Cr3V2 (space group I4/mmm), neutral vacant Cr site (Va_Cr) (14-fold site), in the vanadium-rich limit, using a cell of 25 atoms; optB88-vdW (remark: doubtful: it includes the strain energy of another functional's geometry); E_form: 2.90 eV